Task: estimate the a dielectric-dependent hybrid + spin-orbit coupling result for the interface of β-Ga1.5Al0.5O3 with β-AlGa0.75In0.25O3 grown on β-Ga1.5Al0.5O3(2̄01) (remark: this method failed a lab check: barrier for holes).
Answer: valence band lineup (β-Ga1.5Al0.5O3 measured from β-AlGa0.75In0.25O3) -0.029 eV

Q: What does a dielectric-dependent hybrid + spin-orbit coupling give for KTaO3/AgNbO3 on AgNbO3(001)?
A: The valence band lineup (KTaO₃ measured from AgNbO₃) is -0.993 eV, the computed E_g(KTaO₃) is 3.830 eV and the computed E_g(AgNbO₃) is 2.263 eV.

Task: estimate the a dielectric-dependent hybrid + spin-orbit coupling result for the interface of Na₀.₅K₀.₅NbO₃ with Ag₀.₅K₀.₅NbO₃ grown on SrTiO₃(001).
Answer: valence band lineup (Na0.5K0.5NbO3 measured from Ag0.5K0.5NbO3) -0.476 eV, computed E_g(Na0.5K0.5NbO3) 3.110 eV and computed E_g(Ag0.5K0.5NbO3) 2.588 eV

Task: estimate the HSE06 + spin-orbit coupling result for the interface of Ge with Hg₀.₃₁₂₅Zn₀.₆₈₇₅S₀.₇₅Te₀.₂₅ grown on Ge(110).
Answer: valence band lineup (Ge measured from Hg₀.₃₁₂₅Zn₀.₆₈₇₅S₀.₇₅Te₀.₂₅) 0.965 eV, computed E_g(Ge) 0.716 eV and computed E_g(Hg₀.₃₁₂₅Zn₀.₆₈₇₅S₀.₇₅Te₀.₂₅) 1.315 eV